[HSE06 hybrid DFT] GaAl3Sb2As2 [Pmm2]: bulk modulus B = 64 GPa
[DFT (PBEsol)] rhombohedral Mg3Al2Se6 [#146]: bulk modulus B = 33 GPa
[HISS] orthorhombic TaW5 [#65]: bulk modulus B = 325 GPa
[DFT-LDA] tetragonal HfZrCO [#123]: bulk modulus B = 260 GPa
[MACE-MPA-0 (machine-learned potential)] ZrTiNbN3 [P3m1]: bulk modulus B = 269 GPa
[HSE06 hybrid DFT] tetragonal MgLa2Y [#99]: bulk modulus B = 30 GPa
[PET-MAD-S 1.6 (machine-learned potential)] tetragonal Rb2LiIrCl6 [#87] (remark: doubtful): bulk modulus B = 28 GPa
[HISS] LaYMn2Ru2P4 [C222]: bulk modulus B = 138 GPa
[MACE-MPA-0 (machine-learned potential)] tetragonal Rb2NaTcO4 [#82]: bulk modulus B = 33 GPa
[DFT (PBEsol)] tetragonal BaLaCu2Ge2 [#99]: bulk modulus B = 43 GPa
[HSE06 hybrid DFT] trigonal MgYAlSn2 [#156]: bulk modulus B = 57 GPa
[DFT (PBEsol)] WRu2Cu [Fm-3m]: bulk modulus B = 293 GPa
[DFT (PBEsol)] monoclinic Zr6InGa2N3 [#12]: bulk modulus B = 149 GPa
[HSE06 hybrid DFT] tetragonal RuCo2GeSi2 [#99]: bulk modulus B = 218 GPa
[PET-OMAD-S (machine-learned potential)] hexagonal ZrMoN2 [#174]: bulk modulus B = 266 GPa
[PET-OMAD-S (machine-learned potential)] triclinic HgZn4Te3S2 [#1]: bulk modulus B = 55 GPa